Simulation summary

InGaZnO4 (amorphous), O atom (bonded to 1 In, 1 Ga and 1 Zn; to 1 In, 1 Ga and 2 Zn without the defect; 2.69 Å from the defect) at an O vacancy holding one H (charge -1; as H on metal; the missing O was bonded to 1 In, 1 Ga and 1 Zn; nearest metals Zn at 2.0 Å, In at 2.1 Å, Ga at 2.2 Å, Ga at 2.6 Å and Ga at 2.9 Å)
functional: r2SCAN
remark: such values missed their lab check; a learned potential made the glass; it may ionize in a larger cell; metals trap two of the electrons, and in HSE06 such forms are almost never as stable as charge +1; the sign means little, as η is near 1
quadrupole coupling C_Q of ¹⁷O: 3.32 MHz
field-gradient asymmetry η: 0.91